First-principles data

HSE06 gives La3Tl3SeS2Te3 (space group Cm) (remark: doubtful: it includes the strain energy of another functional's geometry) an energy of mixing from LaTlSeTe and LaTlSTe in the R3m structure of -0.204 meV/atom.